First-principles data

hexagonal Y$_3$Mg$_3$PtGe$_2$ (P$\bar{6}$2m, #189) | r2SCAN meta-GGA | Mg–Pt nearest-neighbor distance: 2.75 Å | Mg–Ge nearest-neighbor distance: 2.83 Å | Y–Pt nearest-neighbor distance: 3.00 Å